With HSE06, we obtain for Sr5Bi2O2 (space group Ima2) a calculated E_g of 1.55 eV.

With r²SCAN, we obtain for In4SbS8 (space group Cm) a calculated E_g of 0.00 eV.

Calculations on Y4Zn3Al (space group Pmmm) with r²SCAN yield a calculated E_g of 0.00 eV.

Calculations on triclinic KLi3PbO4 (space group P-1) with HSE06 with spin-orbit coupling yield a calculated E_g of 3.01 eV.

With HSE06, we obtain for tetragonal BaCdSbF (space group P4/nmm) a calculated E_g of 0.87 eV.

Calculations on tetragonal Ba4Hf3O10 (space group I4/mmm) with G0W0 with spin-orbit coupling yield a calculated E_g of 5.71 eV.

With HSE06, we obtain for cubic In7GaAs8 (space group F-43m) a calculated E_g of 0.43 eV.

Calculations on Sb3S4Cl (space group Cc) with HSE06 yield a calculated E_g of 2.90 eV.

Calculations on triclinic LiCdBO3 (lithium cadmium borate) (space group P-1) with r2SCANh yield a calculated E_g of 4.01 eV.

Calculations on MgCd2ZnTe4 (space group I-4) with DD-RSH-CAM with spin-orbit coupling yield a calculated E_g of 2.25 eV.

Calculations on monoclinic InB3O6 (space group C2) with r²SCAN yield a calculated E_g of 4.13 eV.

Calculations on tetragonal Sc2AsS (space group I4_1/amd) with r²SCAN yield a calculated E_g of 0.00 eV.

With HSE06, we obtain for Rb3Mn2Br7 (space group I4/mmm) a calculated E_g of 4.41 eV.

With HSE06, we obtain for monoclinic Ag2CdGeTe3S (space group Cm) a calculated E_g of 0.77 eV.

Calculations on orthorhombic Cs2Pd3Se4 (space group Fmmm) with r2SCAN+rVV10 yield a calculated E_g of 1.20 eV.

Calculations on triclinic Tl3SiTe3 (space group P-1) with HSE06 yield a calculated E_g of 1.55 eV.

With DD-RSH-CAM with spin-orbit coupling, we obtain for tetragonal Al2GeSe (space group I-42d) a calculated E_g of 1.87 eV.

Calculations on InAlN2 (space group Pna21) (start: r²SCAN) with GW (G0W0@r2SCAN) yield a calculated E_g of 3.11 eV. As measured, Al0.5In0.5N (alloy, wurtzite, P63mc) has an optical gap of 2.56 eV (film, sputtered on sapphire, degenerate n-type 10^20-10^21 cm-3, Burstein-Moss shifted).

With HSE06, we obtain for cryptomelane KMn6O12 (space group I4/m) a calculated E_g of 1.44 eV.

With HSE06, we obtain for α-AgSbS2 (space group C2/c) a calculated E_g of 1.99 eV. When it is measured, the band gap is 1.7 eV (miargyrite).

With HSE06, we obtain for SnTe (space group Cmcm) a calculated E_g of 0.21 eV. Measurements on SnTe (NaCl type, Fm-3m) find a band gap of 0.18 eV (at L).

Calculations on tetragonal Cd2OTe (space group I-42d) with HSE06+D3 yield a calculated E_g of 0.57 eV.

With HSE06, we obtain for rhombohedral Sc6WO12 (space group R-3) a calculated E_g of 4.68 eV.

With HSE06, we obtain for tetragonal PrZnSbO (space group P4/nmm) (remark: 4f levels left out) a calculated E_g of 0.78 eV.